First-principles data

With HSE06, we obtain for LuTi2Ga4 (I4/mmm) (+3.6% uniaxial strain along [001], other dimensions held) a N(E) within ~0.2 eV of E_F of 0.529 states/eV per atom.
Calculations on NaRhGa (P4/nmm) with PBEsol+SOC yield a N(E) within ~0.2 eV of E_F of 0.346 states/eV per atom.
Calculations on TaCr2Mn (No. 216) with AM05 yield a N(E) within ~0.2 eV of E_F of 0.690 states/eV per atom and an avg. Fermi velocity v_F of 2.414 10⁵ m/s.
Calculations on ordered Ba0.5Sr0.5PtGe3 (No. 38) (-1% uniaxial strain along [001]) with optB86b-vdW yield a N(E) within ~0.2 eV of E_F of 0.327 states/eV per atom.
With PBEsol, we obtain for Pt3Ge2 (No. 164) (on the lattice of Rh3Ge2) a N(E) within ~0.2 eV of E_F of 0.639 states/eV per atom, an intraband plasma frequency ω_p (isotropic average) of 5.733 eV, an ab-plane unscreened plasma frequency of 5.691 eV, a Drude plasma energy ħω_p along the c axis of 5.815 eV, a ρ × λ (directional average) of 8.763 10⁻¹⁶ Ω m² and a ρλ perpendicular to the c-axis of 8.815 10⁻¹⁶ Ω m².
Calculations on PtV2S4Se2 (No. 12) with LDA yield a N(E) within ~0.2 eV of E_F of 0.239 states/eV per atom.
Calculations on Mg2YRu2 (No. 139) with r2SCAN yield a N(E) within ~0.2 eV of E_F of 0.665 states/eV per atom, a spin polarization ratio near the Fermi energy of -54.55 % and a maximum site-projected spin moment of 1.022 Bohr magnetons.
Calculations on YIr2Al3 (P6/mmm) with PBEsol yield a N(E) within ~0.2 eV of E_F of 0.559 states/eV per atom, a G_VRH of 79.96 GPa, a Young's modulus (Voigt–Reuss–Hill average) of 204.5 GPa, a single-crystal elastic constant C11 of 238.7 GPa, a single-crystal elastic constant C12 of 89.52 GPa and a single-crystal elastic constant C13 of 100.8 GPa.